Task: estimate the PBEsol result for the band of the O-H stretch of weakly hydrogen-bonded OH bonded to Si (the lower in wavenumber of 2 such; one mode per cell) at the reacting site before the step O-HfI3* + NH3 → O-HfI2(NH2)* + HI (earlier: HfI4 binds at O-H and loses I as HI) on (101) surface of α-cristobalite SiO2 with 4.9 Q³ silanols/nm² (1.6 nm² cell) (remark: not checked against measurements; rough, from few k-points).
Answer: in-plane IR intensity per cell (x + y) 810 km/mol